Computed values

## single K atom on suspended single-layer 1H-MoSe2 with one V_Se in the top face
RPBE on r2SCAN+rVV10 geometries results
remark: the same calculation in r2SCAN+rVV10 missed its lab check
binding energy (at its deepest site, against the free atom, positive if bound): 1.98 eV
energy relative to the free atom (at the transition state for passing through): 5.86 eV
energy relative to an adatom on the pristine sheet (at its deepest site): -1.12 eV
energy relative to an adatom on the pristine sheet (at the transition state for passing through): 6.72 eV

## non-crystalline In–Ga–Zn oxide with [In]:[Ga]:[Zn] = 1:1:4, O atom (neighbours Zn at 1.94 Å (which has 4 O), Zn at 1.95 Å (4 O), Zn at 2.01 Å (4 O), Zn at 2.02 Å (3 O); 2.6 Å from the defect) at an O vacancy (charge 0; the missing O was bonded to 1 In and 3 Zn; nearest metals Zn at 1.5 Å, Zn at 1.7 Å, In at 1.9 Å, Zn at 2.5 Å and Zn at 3.6 Å), broadened by 1 eV, energy scale aligned to the experimental peak of ZnO
LAK with a full core hole on r2SCAN geometries results
remark: not checked against measurements; a learned potential made the glass
peak cross-section of the O K-edge absorption (the only peak): 1.08 Mb

## dissociative ionization of gaseous BrF4 into BrF3 + F⁺ + 2 e⁻ by electron impact
r2SCAN-D4//ωB97X-D3(BJ) results
remark: not checked against measurements
thermochemical threshold energy at 0 K: 19.13 eV

## Ni on Hf's site in free-standing monolayer 1T-HfS2
HSE06 results
remark: such values missed their lab check
transition level above valence band (-1/-2): 1.25 eV
transition level below conduction band (-1/-2): 0.93 eV
transition level relative to the vacuum level (-1/-2): -5.81 eV